Computed values

near-interface V_O, monoclinic HfO$_2$(001) on amorphous SiO$_2$, 3.5 Å into the amorphous SiO2 from interface 2, at a site bonded to 2 Si | DFT-r2SCAN (remark: one site in one model; includes a wider rearrangement of the stack; the same calculation in HSE06 missed its lab check) | transition level above valence band of monoclinic HfO2 (+2/0): 1.23 eV